DFT results

low-density a-InGaZnO4 model with ρ = 4.75 g·cm⁻³, O atom (bonded to 1 In, 1 Ga and 1 Zn; 2.79 Å from the defect) at an O vacancy holding two H (charge +2; as one H on metal and a hydroxyl; the missing O was bonded to 2 In, 1 Ga and 1 Zn; nearest metals Ga at 1.9 Å, In at 2.2 Å, In at 2.6 Å, Zn at 2.6 Å and Zn at 3.5 Å) by DFT (r2SCAN) (remark: such values missed their lab check; a learned potential made the glass) => C_Q (e²qQ/h) of ¹⁷O 5.54 MHz, asymmetry parameter η of the electric field gradient tensor 0.07